DFT results

amorphous InGaZnO4 (cooled at 3 K/ps), O atom (neighbours Ga at 1.88 Å (which has 5 O), Zn at 1.97 Å (4 O), Zn at 2.12 Å (4 O), Zn at 2.13 Å (4 O)), defect-free, quenched sample 1, 1 eV broadening, energy scale calibrated to ZnO's measured peak | r2SCAN with half a core hole (remark: not checked against measurements; a learned potential made the glass) | O K-edge XAS peak cross-section (1st of 3 peaks): 1.36 Mb | oxygen K-edge photoabsorption cross section at peak 2 of 3: 1.07 Mb | O K-edge XANES intensity at the top of peak 3 of 3 (as a cross section): 0.69 Mb